Computed values

Calculations on InClF2 in #20 with G0W0@r2SCAN (with r2SCAN's spin-orbit coupling added) yield a minimum vertical band gap from one-shot GW with spin-orbit coupling of 5.80 eV and a calculated energy of the minimum direct gap above E_g in G₀W₀ with SO coupling of 0.09 eV.

Calculations on Li6AcSb3 in #71 with G0W0@r2SCAN (with r2SCAN's spin-orbit coupling added) yield a minimum vertical band gap from one-shot GW with spin-orbit coupling of 1.36 eV and a calculated energy of the minimum direct gap above E_g in G₀W₀ with SO coupling of 0.16 eV.

With G0W0@r2SCAN (with r2SCAN's spin-orbit coupling added), we obtain for RbNbSe2 in #194 a minimum vertical band gap from one-shot GW with spin-orbit coupling of 1.26 eV and a calculated energy of the minimum direct gap above E_g in G₀W₀ with SO coupling of 0.23 eV.

Calculations on (NH4)3CsSn4Cl12 in #1 with G0W0@r2SCAN (with r2SCAN's spin-orbit coupling added) yield a minimum vertical band gap from one-shot GW with spin-orbit coupling of 4.33 eV and a calculated energy of the minimum direct gap above E_g in G₀W₀ with SO coupling of 0.02 eV.

With G0W0@r2SCAN (with r2SCAN's spin-orbit coupling added), we obtain for SnTaO4 in #15 a minimum vertical band gap from one-shot GW with spin-orbit coupling of 3.99 eV and a calculated energy of the minimum direct gap above E_g in G₀W₀ with SO coupling of 0.03 eV.

With G0W0@r2SCAN (with r2SCAN's spin-orbit coupling added), we obtain for In2GaN3 in #33 a minimum vertical band gap from one-shot GW with spin-orbit coupling of 1.27 eV and a calculated energy of the minimum direct gap above E_g in G₀W₀ with SO coupling of 0.00 eV.

With G0W0@r2SCAN (with r2SCAN's spin-orbit coupling added), we obtain for NaAgPdCl4 in Pcca a minimum vertical band gap from one-shot GW with spin-orbit coupling of 3.05 eV and a calculated energy of the minimum direct gap above E_g in G₀W₀ with SO coupling of 0.16 eV.

With G0W0@r2SCAN, we obtain for Sc2ON2H2 in #164 a minimum vertical band gap from one-shot GW with spin-orbit coupling of 5.06 eV and a calculated energy of the minimum direct gap above E_g in G₀W₀ with SO coupling of 0.29 eV.